HSE06 predicts that the (1 0 0) surface of HfNb3CN2 (space group No. 44) (11.0-Å-thick slab) has a calculated bandgap of 0.00 eV.